| Crystal | Symmetry | System | Theory | Remark | Result |
|---|---|---|---|---|---|
| Na2MnCoAs2 | P-4m2 | - | GGA-PBEsol | doubtful | lattice constant a 3.881 Å; lattice constant c 6.997 Å |
| Ti$_3$MoSe$_4$Te$_4$ | P3m1 | point defect Bi$_\text{Te}$ (site 1 of 4), 25% Bi | rev-vdW-DF2 | - | lattice constant a 3.502 Å; lattice constant c 27.29 Å; mean distance from the doped site to its 3 nearest neighbours 3.061 Å; change in volume per atom -0.063 % |